Computed values

AgBaNiP2 (100) surface (space group I-4m2), 4.1 Å slab | LDA (remark: doubtful: it includes the strain energy of another functional's geometry) | γ_surf: 0.8 J m⁻²
AgAuTe (space group Cmcm), (100) surface, 8.8 Å film | PET-OMat-S (machine-learned potential) | γ_surf: -0.1 J m⁻²
BiSb (space group P21/m), (010) surface, 11.2 Å film | PBE | γ_surf: 0.4 J m⁻²
AgInSe2 (11-20) surface (space group P3m1), 6.4 Å slab | MACE-MPA-0 (machine-learned potential) | γ_surf: 0.2 J m⁻²